Calculated properties

| crystal | space group | method | remark | result |
|---|---|---|---|---|
| Ti$_6$FeCo$_3$Zn$_2$ | I4mm | DFT-r2SCAN | doubtful | density 6.424 g/cm³; average nearest-neighbor distance ⟨d$_{NN}$⟩ 2.602 angstrom; lattice constant a 4.267 angstrom; cell length c 18.47 angstrom; mean separation ⟨d⟩ between iron and its 8 closest neighbors 2.587 angstrom; mean separation ⟨d⟩ between cobalt and its 8 closest neighbors 2.594 angstrom |
| Zr$_4$V$_8$W$_4$CN$_7$ | Fmm2 | DFT-r2SCAN | - | density 9.398 g/cm³; average nearest-neighbor distance ⟨d$_{NN}$⟩ 2.105 angstrom; lattice constant a 8.764 angstrom; b-axis lattice constant 8.771 angstrom; cell length c 14.87 angstrom; mean separation ⟨d⟩ between nitrogen and its 6 closest neighbors 2.209 angstrom |
| GaAl3InBP6 | Cm | DFT-HSE06 | - | density 3.261 g/cm³; average nearest-neighbor distance ⟨d$_{NN}$⟩ 2.249 angstrom; lattice constant a 19.91 angstrom; b-axis lattice constant 3.779 angstrom; cell length c 6.254 angstrom; conventional unit cell angle β 90.20 degrees |
| Cd$_3$Hg$_2$Se$_3$S$_2$ | Cm | DFT-HSE06 | - | density 6.209 g/cm³; average nearest-neighbor distance ⟨d$_{NN}$⟩ 2.590 angstrom; lattice constant a 22.25 angstrom; b-axis lattice constant 4.285 angstrom; cell length c 6.060 angstrom; conventional unit cell angle β 105.8 degrees |
| BaSrY$_2$O$_5$ | Cm | DFT-r2SCAN | - | density 5.309 g/cm³; average nearest-neighbor distance ⟨d$_{NN}$⟩ 2.316 angstrom; lattice constant a 12.24 angstrom; b-axis lattice constant 4.259 angstrom; cell length c 7.032 angstrom; conventional unit cell angle β 124.5 degrees |
| Au4In3Sb | Pmm2 | DFT-r2SCAN | - | density 12.09 g/cm³; average nearest-neighbor distance ⟨d$_{NN}$⟩ 2.793 angstrom; mean separation ⟨d⟩ between indium and its 7 closest neighbors 2.965 angstrom |
| Be$_2$Zn$_2$TeS$_3$ | Cm | DFT-PBEsol | - | density 4.142 g/cm³; average nearest-neighbor distance ⟨d$_{NN}$⟩ 2.236 angstrom; lattice constant a 12.53 angstrom; b-axis lattice constant 3.747 angstrom; cell length c 6.466 angstrom; conventional unit cell angle β 100.2 degrees |
| Cd$_2$SiGeP$_2$As$_2$ | P1 | DFT-HSE06 | - | density 4.811 g/cm³; average nearest-neighbor distance ⟨d$_{NN}$⟩ 2.371 angstrom; mean separation ⟨d⟩ between silicon and its 4 closest neighbors 2.308 angstrom; mean separation ⟨d⟩ between germanium and its 4 closest neighbors 2.388 angstrom |
| Mo$_3$Cu | Pm$\bar{3}$n | DFT-r2SCAN | - | density 9.961 g/cm³; average nearest-neighbor distance ⟨d$_{NN}$⟩ 2.519 angstrom; lattice constant a 4.893 angstrom; mean separation ⟨d⟩ between copper and its 12 closest neighbors 2.735 angstrom |
| Co2Ge3Sn | Aem2 | DFT-r2SCAN | - | density 8.219 g/cm³; average nearest-neighbor distance ⟨d$_{NN}$⟩ 2.482 angstrom; lattice constant a 5.768 angstrom; b-axis lattice constant 10.99 angstrom; cell length c 5.793 angstrom; mean separation ⟨d⟩ between tin and its 11 closest neighbors 2.831 angstrom |
| ordered In$_{0.5}$Ga$_{0.5}$ | Cmmm | DFT-r2SCAN | - | density 6.905 g/cm³; average nearest-neighbor distance ⟨d$_{NN}$⟩ 3.037 angstrom; mean separation ⟨d⟩ between indium and its 12 closest neighbors 3.162 angstrom; mean separation ⟨d⟩ between gallium and its 12 closest neighbors 3.162 angstrom |
| Cu2Sn2As2PSb | P1 | DFT-r2SCAN | - | density 5.690 g/cm³; average nearest-neighbor distance ⟨d$_{NN}$⟩ 2.389 angstrom; lattice constant a 5.757 angstrom; b-axis lattice constant 5.758 angstrom; cell length c 7.070 angstrom; mean separation ⟨d⟩ between phosphorus and its 2 closest neighbors 2.245 angstrom |